When Fe4 Si1 Te2 Ti3 (space group #156) is calculated with DFT (r2SCAN), the electronic contribution to the dielectric constant from r2SCAN is 23.35.
We ran DFT (r2SCAN) on Pb3 S15 Sb8 (space group #15) and found that its electronic contribution to the dielectric constant from r2SCAN is 9.64.
We ran DFT (r2SCAN) on SrCN2 (space group Pnma) and found that its electronic contribution to the dielectric constant from r2SCAN is 3.03.
We ran DFT (r2SCAN) on Cd1 Rb2 Si1 Te4 (space group #5) and found that its electronic contribution to the dielectric constant from r2SCAN is 5.24.
We ran DFT (r2SCAN) on ZnInPS (space group R3m) and found that its electronic contribution to the dielectric constant from r2SCAN is 7.28.
We ran DFT (r2SCAN) on Ca1 Co2 Ge1 O6 (space group #148) and found that its electronic contribution to the dielectric constant from r2SCAN is 4.51.
When ordered K2AgIn0.25Al0.75As2 (space group #16) is calculated with DFT (r2SCAN), the electronic contribution to the dielectric constant from r2SCAN is 7.67.
When Cs1 Ga1 Te2 (space group #15) is calculated with DFT (r2SCAN), the electronic contribution to the dielectric constant from r2SCAN is 5.21.
When YBi2AlO6 (space group R3) is calculated with DFT (r2SCAN), the electronic contribution to the dielectric constant from r2SCAN is 5.28.
When Cs3KHf2O6 (space group P21/m) is calculated with DFT (r2SCAN), the electronic contribution to the dielectric constant from r2SCAN is 3.18.
We ran DFT (r2SCAN) on BaYAlTiO6 (space group Pc) and found that its electronic contribution to the dielectric constant from r2SCAN is 4.61.
We ran DFT (r2SCAN) on F2 H1 Y1 (space group #225) and found that its electronic contribution to the dielectric constant from r2SCAN is 4.14.